Simulation summary

Formula & Symmetry & Case & Method & Remark & Thermopower at 600 K for a doping level of 1e+18 cm⁻³ [μV K⁻¹] & Thermopower at 600 K for a doping level of 1e+19 cm⁻³ [μV K⁻¹] & Thermopower at 600 K for a doping level of 1e+20 cm⁻³ [μV K⁻¹] & Thermopower at 600 K for a doping level of 1e+21 cm⁻³ [μV K⁻¹] \\
\hline
Pd$_2$As & Cmc2$_1$, no. 36 & holes & r2SCAN + SOC & The undoped crystal's own electrons and holes change the coefficient by 10 μV/K or more up to 10²¹ per cm³ at 300 K, up to 10²¹ at 600 K and up to 10²¹ at 900 K, and the second set's often at heavier doping and lower temperature too. Those values, of which some even have their sign reversed, hang on the overlap, and on giving electrons and holes the same relaxation time. r2SCAN can close a real gap. HSE06 gives these bands no gap & -4 & -4 & -4 & 2 \\
MgHgS2 & P3m1 & holes & HSE06 + SOC & - & 674 & 476 & 280 & 101 \\
TbS$_2$ (terbium disulfide) & P2$_1$/c, no. 14 & holes & HSE06 & - & 642 & 443 & 246 & 63 \\
LiGe$_2$N$_3$ & Cmc2$_1$, no. 36 & holes & HSE06 + SOC & - & 805 & 607 & 411 & 230 \\